Computed values

Q: What does DFT-r2SCAN give for Ge2Sc2Te5 (P-3m1, trigonal) (remark: doubtful)?
A: The conduction-band effective mass is 0.52 mₑ.

Q: What does HSE06@PBE give for calomel (mercurous chloride) (-2% biaxial strain parallel to (100))?
A: The theoretical energy gap is 3.30 eV.
Experiment gives unstrained HgCl (I4/mmm) a band gap of 3.5 eV.

Q: What does SCAN give for B20 nickel monosilicide (P213, cubic)?
A: The electronic DOS in a window of about ±0.2 eV centered on the Fermi energy is 0.322 states/eV per atom.

Task: estimate the GLLB-SC result for Sc2AlGaO6 (R3, rhombohedral) (+1.2% biaxial strain parallel to (0001)).
Answer: theoretical lowest direct bandgap 7.398 eV

Q: What does DFT-PBEsol give for CsKNiF6 (F-43m) (on the lattice of CsRbNiF6)?
A: The lowest Γ-point phonon frequency excluding acoustic modes (imaginary reported as negative) is 46.47 1/cm.

Q: What does PET-OMat-S (machine-learned potential) give for Cu2AuSn (Fm-3m, cubic)?
A: The formation energy is 0.00 eV atom⁻¹.

Task: estimate the SevenNet-l3i5 (machine-learned potential) result for Ca2ZrTiO6 (P4mm, tetragonal) (remark: doubtful: it relaxed to a cell whose proportions differ from the given one's by over 8%; without LO-TO splitting).
Answer: highest Γ-point phonon frequency 831 1/cm

Q: What does PET-OMAD-S (machine-learned potential) give for Nb2S5 (I4/mmm)?
A: The VRH shear modulus G is 17.87 GPa, the Hill Young's modulus E_H is 48.58 GPa, the C11 is 103.2 GPa, the C12 is 73.58 GPa, the C13 is 44.74 GPa and the C33 is 50.73 GPa.